Calculated properties

When gaseous HfCl(NH2) (name: amidochlorohafnium) is calculated with r2SCAN-D4//ωB97X-D3(BJ) (remark: not checked against measurements), the VDE (anion) is 0.87 eV.